Calculated properties

compound, space group, method, DOS within ~0.2 eV of EF [states/eV per atom]
monoclinic Pt3TeSSe4, Cm, r²SCAN+D3(BJ), 0.130
LuAl5, P6/mmm, GGA-PBEsol, 0.553